Simulation summary

single gas-phase pair of neutral N and Te atoms, lowest electronic state found, head-on collision, by centre-of-mass energy
functional: scalar-relativistic PBE0
remark: not checked against measurements
distance of closest approach (at 1000 eV): 0.4553 Å
distance of closest approach (at 3000 eV): 0.2906 Å

AlI2 adsorbed on the Al/Co-terminated CoAl(110) surface
functional: r²SCAN+rVV10//rev-vdW-DF2
remark: the same calculation in rev-vdW-DF2 missed its lab check; a bond is so stretched that an adsorbate may be little more than its pieces; some starts fell apart, so it may be short-lived; the slab's lower magnetic state isn't used
formation energy (against Al(s), HI(g) and H2(g)): -4.96 eV

substitutional nitrogen impurity (N_O) in an amorphous oxide of In and Zn in the atomic ratio 5:1, mean over sites
functional: HSE06
remark: a learned potential made the glass; not checked against measurements, and a related check on crystals missed; a single hole may be bound too weakly
effective correlation energy U: -0.05 eV

monoclinic (P21/c) Hf0.5Zr0.5O2 with Al on 6.25% and Ge on 3.12% of cation sites and compensating vacancies on 1.56% of O sites, stress-free, one quasi-random Zr15Hf14Al2GeO63 cell
functional: LDA
remark: not checked against measurements
mean optical permittivity: 5.01

polar orthorhombic (Pca21) ZrO2 with Ga on 6.25% of the cation sites and Ta on 6.25% of the cation sites, stress-free, one quasi-random Zr28Ga2Ta2O64 cell, single domain, axis 1 the long one and 3 along the polarization as counted from fluorite
functional: r²SCAN+rVV10
clamped-ion piezoelectric constant e33: 0.63 C/m²
internal-strain part of the piezoelectric constant e33: -2.51 C/m²
clamped-ion elastic constant C33: 434 GPa

the reaction SiICH2CHCH2* → SiCH2CHCH2* + I* on Si-terminated CoSi2(111)
functional: rev-vdW-DF2
remark: this method missed its lab check
activation barrier from the adsorbed reactant: 0.41 eV

NiAl in Pm-3m, free-standing 3.04 nm thick (110) film, 15 atomic layers, 300 K, current along [1-10]
functional: PBEsol on rescaled r²SCAN geometries
remark: not checked against measurements
ballistic conductance per width (Fermi level shifted by -0.2 eV): 35.3 G₀/nm
ballistic conductance per width (Fermi level shifted by -0.1 eV): 35.6 G₀/nm
ballistic conductance per width (Fermi level shifted by +0.1 eV): 35.1 G₀/nm
ballistic conductance per width (Fermi level shifted by +0.2 eV): 35.5 G₀/nm

Bi on O's site in free-standing monolayer BiOCl
functional: r²SCAN+rVV10
remark: such values missed their lab check
transition level above valence band (-1/-2): 3.50 eV
transition level below conduction band (-1/-2): -0.31 eV
transition level relative to the vacuum level (-1/-2): -4.21 eV

InP in F-43m, ISF lying in the (111) plane, with 2×10²⁰ free electrons per cm³
functional: r²SCAN
remark: not checked against measurements
fault energy: 21.8 mJ/m²

monoclinic HfO2 in P21/c, F on O's site next to a vacancy of O, charge -2, spin 1/2, on the O site with 4 Hf at a mean 2.20 Å and the O site with 3 Hf at a mean 2.08 Å, about C1 symmetry, nucleus: Hf with 6 O at 2.06 to 2.32 Å, with the most spin
functional: DD-PBE0 on HSE06 geometries
remark: hardly checked against measurements for such a metal; the orbital term is left out, and may be large; the isotropic part lacks core polarization
isotropic ¹⁷⁷Hf hyperfine coupling a: 1.27 MHz
axial ¹⁷⁷Hf hyperfine coupling b (A∥ = a + 2b): 6.68 MHz

Si, In–vacancy pair (In_Si–V_Si), charge -1, spin 1, about D3d symmetry, nucleus: Si with 4 Si at 2.36 to 2.38 Å, 3.94 Å from the atom with the most spin, mean of 6 alike
functional: PBEsol on HSE06 geometries
net spin on the atom (in its Voronoi cell): 0.012 electrons

a-Al2O3 between two Mo(110) contacts (6.2 extra O/nm²), Al atom (bonded to 4 O at 1.77 to 1.79 Å; 3.2 Å into the amorphous Al2O3 from the electrode's outer plane) in a stack
functional: PBEsol ΔSCF on r²SCAN geometries
remark: atoms' shifts narrowly missed their lab check; one small model of the interface; the stack has a lower, rebuilt form; the shift's zero is unsure by a few tenths of an eV; the frozen core made Al's shifts 12% off in test molecules
core-level Al 2p binding-energy shift (relative to the mean line 3 to 5.5 Å from the metal in the amorphous Al2O3): 0.14 eV
initial-state part of the Al 2p shift (relative to the mean line 3 to 5.5 Å from the metal in the amorphous Al2O3): 0.30 eV
final-state (screening) part of the Al 2p shift (relative to the mean line 3 to 5.5 Å from the metal in the amorphous Al2O3): -0.16 eV

co-substituted layered hexagonal GaN (no buckling allowed) with Zn at a cation fraction of 4.17% and O at an anion fraction of 4.17%, stress-free, one quasi-random Ga46Zn2N46O2 cell
functional: PBEsol
remark: not checked against measurements
lattice constant a: 3.310 Å
lattice constant c: 4.725 Å

amorphous In-Ga-Zn-O (In:Ga:Zn = 4:1:1), In atom (neighbours O at 2.09, 2.09, 2.11, 2.14 and 2.17 Å; nearest metal In at 3.14 Å; 2.36 Å from the defect) at an O vacancy (charge +1; the missing O was bonded to 3 In and 2 Zn; nearest metals In at 2.4 Å, Zn at 2.4 Å, In at 2.5 Å, Zn at 2.5 Å and In at 2.6 Å)
functional: HSE06 on r²SCAN geometries
remark: not checked against measurements; a learned potential made the glass; it may ionize in a larger cell; this method's Ga and In couplings were 30 to 70% too small in two measured radicals; the isotropic part lacks core polarization; this form is never the stable one in HSE06
isotropic ¹¹⁵In hyperfine coupling: 84.9 MHz
principal ¹¹⁵In hyperfine value (smallest in size): 81.0 MHz
principal ¹¹⁵In hyperfine value (middle in size): 81.3 MHz
principal ¹¹⁵In hyperfine value (largest in size): 92.3 MHz

bare (100) face of TiN, 1,2,4-triazole adsorbed, 1.16 nm² cell
functional: optB88-vdW//r²SCAN+rVV10
remark: not checked against measurements
molecular adsorption energy (negative if bound): -1.11 eV

AlH(Me-amd) on Co(0001), Me-amd: N,N'-dimethylacetamidinate
functional: rev-vdW-DF2
net Bader charge on the adsorbate: 0.74 e
work function change on adsorption (one adsorbate per 0.85 nm²): -1.81 eV
highest harmonic wavenumber of the adsorbate: 3050 cm-1

alpha-quartz SiO2 in P3221, oxygen divacancy (V_O–V_O), charge +2, atom: O with 3 Si at 1.77 to 1.81 Å, 1.8 Å from the defect
functional: r²SCAN
remark: the vacancy's electrons may be shared out unevenly
Bader charge of O (ground state): -1.65 e
change in the Bader charge of O (from the perfect crystal): -0.03 e

aqueous acid attack by H3O⁺ on cluster-modeled SiO2 (Si(OSiH3)(OH)F-OSiH3) with hydrolytic Si-O bond rupture, 3 further explicit waters, etchant at 1 mol/L, associative path
functional: PBE0-D3(BJ)/SMD//B3LYP-D4
remark: this method missed its lab check; the change with temperature is unreliable; probably too high, as the hydronium must stay beside the bond
log10 of the Eyring rate per bond in s⁻¹ (80 °C, 1 mol/L of etchant): -1.0
log10 of the Eyring rate per bond in s⁻¹ (160 °C, 1 mol/L of etchant): -0.6

the Zr vacancy on Al/Zr-terminated CrB-type ZrAl(001), ideal cut
functional: r²SCAN + transition-state theory with r²SCAN vibrations
remark: this method missed its lab check on pure metals' adatoms; its lowest form is Al vacancy plus Al on Zr's site; may include the magnetism of the slab's underside; uses lower magnetic states in which it wasn't relaxed; this ideal face wouldn't be stable in equilibrium
log10 of the defect's own diffusion coefficient in cm²/s at 300 °C (along [100]): -18.8
log10 of the surface mass-transport diffusivity δD in cm³/s at 100 °C (along [100], stoichiometric crystal): -46.1
log10 of the surface mass-transport diffusivity δD in cm³/s at 300 °C (along [100], stoichiometric crystal): -33.1
log10 of the surface mass-transport diffusivity δD in cm³/s at 400 °C (along [100], stoichiometric crystal): -29.5

RuO4 adsorbed on an amorphous Al2O3 surface carrying 7.2 F per nm², coverage 0.90 per nm², intact
functional: r²SCAN+rVV10
remark: one small patch, and a learned potential made the glass; the surface is metastable, as it has a lower form
deformation energy of the surface: 0.29 eV
deformation energy of the adsorbate: 0.06 eV
interaction energy of the deformed adsorbate and surface: -1.29 eV
nonlocal dispersion term of the adsorption energy: -0.25 eV
zero-point energy change on adsorption: 0.03 eV
highest harmonic wavenumber of the adsorbate: 1007 cm-1

gas-phase dissociative electron attachment e⁻ + GaH2(NHtBu) → GaH2 + NHtBu⁻
functional: CCSD(T)//ωB97X-D3(BJ)
remark: not checked against measurements
thermochemical threshold energy at 0 K: 3.03 eV

Cu (111), bare, reaction [C2H5O]* + Hf(MeCp)2Me(OMe) → Me* + [C2H5O]Hf(MeCp)2(OMe) (Hf(MeCp)2Me(OMe) = methoxo(methyl)bis(methylcyclopentadienyl)hafnium) at a full inhibitor layer of ethanol (bound by EtOH → C2H5O* + ½ H2; 4.7 per nm²), less one molecule per cell,, 1.48 nm² cell, gas at 10 Pa
functional: transition-state theory on rev-vdW-DF2//r²SCAN+rVV10
remark: not checked against measurements; a higher saddle may lie on the way; an unconfirmed saddle; with estimated vibrations
log10 of the net rate per site in s⁻¹, ignoring competing reactions (150 °C): -7.7
log10 of the net rate per site in s⁻¹, ignoring competing reactions (250 °C): -6.9
log10 of the net rate per site in s⁻¹, ignoring competing reactions (350 °C): -6.3

Ge-Ge bond cleavage by F⁻ in the germanium cluster model Ge(GeH3)2(OH)-GeH3 in water, 3 further explicit waters, etchant at 1 mol/L, direct path with no adduct
functional: ωB97M-V/SMD//B3LYP-D4
remark: this method missed its lab check; no saddle was found, so a constrained structure stands in for it
Gibbs energy of the first transition state relative to the separated reactants (Ge-F forms and Ge-Ge breaks, 25 °C): 115.3 kJ/mol

low-density a-InGaZnO4 (ρ = 4.75 g/cm³), O atom (bonded to 2 In and 1 Ga at 1.85 to 2.30 Å), defect-free, quenched sample 3
functional: r²SCAN
remark: such values missed their lab check; a learned potential made the glass
quadrupole coupling C_Q of ¹⁷O: 4.82 MHz
field-gradient asymmetry η: 0.76

Sr-substituted m-phase HfO2 (P21/c) with a Sr cation fraction of 3.12% and a compensating O-vacancy fraction of 1.56%, stress-free, one quasi-random Hf31SrO63 cell
functional: r²SCAN
mean static permittivity (at fixed strain): 17.8
lowest principal static permittivity (at fixed strain): 14.9
middle principal static permittivity (at fixed strain): 18.7
highest principal static permittivity (at fixed strain): 19.9

adsorbed N2H4 on Ru(0001) with preadsorbed NH at 5.9 per nm², 1.02 nm² cell
functional: RPBE//rev-vdW-DF2
remark: the same calculation in rev-vdW-DF2 missed its lab check on clean surfaces
adsorption energy (negative if bound): -0.30 eV
change in adsorption energy from the clean surface (positive if weaker): 0.48 eV

the aqueous conversion of [SnF(H2O)3]⁺ (distorted seesaw, singlet) to [SnF(H2O)2]⁺ (trigonal pyramidal, singlet), balanced by liquid water
functional: PBE0-D3(BJ)/SMD//B3LYP-D4 with no outer waters
remark: not checked against measurements
standard Gibbs energy change at 25 °C: 2.0 kJ/mol

a free-standing (10-10) film of 3 cation layers cut from wurtzite (P63mc) GaN, bare
functional: HSE06 on r²SCAN+rVV10 geometries
remark: not checked against measurements; the k-mesh can miss a band edge
ionisation energy (mean of both faces): 6.30 eV
electron affinity (mean of both faces): 3.53 eV
calculated band gap (counting any surface states): 2.8 eV

an O vacancy holding one H in amorphous In-Zn oxide (In:Zn = 1:1), charge 0, with H bonded to In at 1.76 Å, Zn at 2.09 Å, and 2.40 Å from the nearest O
functional: r²SCAN
remark: a learned potential made the glass
Bader charge of H: -0.34 e

sinoite (Si2N2O), O-vacancy pair (O_N–V_N), charge -1, spin 1/2, about C1 symmetry, nucleus: Si with 1 O at 1.68 Å, 2 N at 1.76 to 1.80 Å and 1 Si at 2.36 Å, 2.36 Å from the atom with the most spin
functional: DD-PBE0 on HSE06 geometries
remark: the isotropic part lacks core polarization
isotropic ²⁹Si hyperfine coupling a: -153 MHz
axial ²⁹Si hyperfine coupling b (A∥ = a + 2b): -17.9 MHz

dissociative electron capture by B(SiH3)Cl2 in the gas phase giving BCl2 + SiH3⁻
functional: PBE0-D3(BJ)//ωB97X-D3(BJ)
remark: not checked against measurements
thermochemical threshold energy at 0 K: 2.22 eV

near-interface O vacancy with added NH, for a-HfO2 on a-In2O3, 2.0 Å into the amorphous HfO2 from interface 1
functional: HSE06
remark: one site in one model; a metastable level; the passivant doesn't stay bonded at the defect; includes a wider rearrangement of the stack; this method missed its lab check
transition level above valence band of amorphous In2O3 (+4/+3): 1.94 eV
transition level above valence band of amorphous In2O3 (+3/+2): 1.71 eV